Simulation summary

DFT (PBEsol) gives TaHfW$_4$Mo$_2$ (space group P-4m2) (remark: without LO-TO splitting) a highest optical phonon frequency at Γ of 236 1/cm.
DFT (r2SCAN) gives Ta$_2$FeCoCu$_4$ (space group Cmmm) (remark: without LO-TO splitting) a highest optical phonon frequency at Γ of 256 1/cm.
hybrid DFT (HSE06) gives Cs$_2$SrZn$_2$Se$_3$S (space group Cm) (remark: without LO-TO splitting) a highest optical phonon frequency at Γ of 249 1/cm.
N12 predicts that HgPbS$_2$ (space group P-4m2) (at 1 GPa) (remark: without LO-TO splitting) has a highest optical phonon frequency at Γ of 261 1/cm.
DFT (PBEsol) predicts that ordered Mg$_{0.5}$Zn$_{0.5}$Te (space group R3m) (remark: without LO-TO splitting) has a highest optical phonon frequency at Γ of 266 1/cm.
DFT (r2SCAN) gives SrTiP2O8 (space group C2/m, #12) (remark: without LO-TO splitting) a highest optical phonon frequency at Γ of 1197 1/cm.
DFT (LDA) predicts that anti-CdI2-type dititanium oxide (space group P-3m1) (uniaxial [1-100] strain of -2%) (remark: without LO-TO splitting) has a highest optical phonon frequency at Γ of 538 1/cm.
PET-OMAD-S (machine-learned potential) predicts that GeSi$_{11}$ (space group Pmm2) (remark: without LO-TO splitting) has a highest optical phonon frequency at Γ of 501 1/cm.